DFT results

When AlPS2Se2 in P1, No. 1 is calculated with TASK, the mean electron effective mass is 0.68 electron masses.
We ran GGA-PBEsol on Al4ZnAs4S in R3m, No. 160 and found that its mean electron effective mass is 0.16 electron masses.
We ran DFT-LDA on C7H8S in P21, No. 4 and found that its mean electron effective mass is 1.59 electron masses.
When Cu2PbSnSeTe3 in Ama2 (on the lattice of Cu2CdSnSeTe3) is calculated with GGA-PBEsol, the mean electron effective mass is 0.23 electron masses.